Task: estimate the DFT (r2SCAN) result for Tl4GaAlSb6 (space group Pm, No. 6).
Answer: formation energy 0.00 eV/atom

Q: What does vdW-DF-cx give for Al3Ni2 (space group P4/mmm, No. 123)?
A: The formation energy is -0.51 eV/atom.
In experiments on Al3Ni2 (hexagonal, P-3m1), the formation enthalpy is -282.4 kJ/mol (298 K).

Q: What does DFT-PBE give for Pt7Ge2Si2 (space group P3m1) (remark: doubtful: it includes the strain energy of another functional's geometry)?
A: The formation energy is -0.34 eV/atom.

Q: What does DFT (LDA) give for Sb3AlAs4 (space group Pmm2)?
A: The formation energy is -0.02 eV/atom.

Task: estimate the PW91 result for Sn3Ge6Si (space group R3m, No. 160) (remark: doubtful: it includes the strain energy of another functional's geometry).
Answer: formation energy 0.07 eV/atom

Task: estimate the DFT-PBEsol result for Gd2TiAlO6 (space group Fm-3m, No. 225).
Answer: formation energy -3.27 eV/atom

Task: estimate the LAK result for Pb2HfTiO6 (space group P4/mmm, No. 123).
Answer: formation energy -2.78 eV/atom

Q: What does SevenNet-0 (machine-learned potential) give for Y3GaN4 (space group R-3m, No. 166)?
A: The formation energy is -1.25 eV/atom.

Q: What does DFT-PBEsol give for AlGa2N3 (space group Cc, No. 9)?
A: The formation energy is -0.91 eV/atom.

Task: estimate the DFT (r2SCAN) result for ScTaO4 (space group Cmmm, No. 65) (remark: doubtful: it includes the strain energy of another functional's geometry).
Answer: formation energy -3.43 eV/atom

Q: What does DFT-PBE give for Na2HfMoO6 (space group R3, No. 146) (remark: doubtful: it includes the strain energy of another functional's geometry)?
A: The formation energy is -2.39 eV/atom.

Task: estimate the DFT-PBEsol result for Sc2O3 (space group R3m, No. 160).
Answer: formation energy -3.50 eV/atom
As measured, Sc2O3 (Ia-3) has a formation enthalpy of -1906.7 kJ/mol (298 K).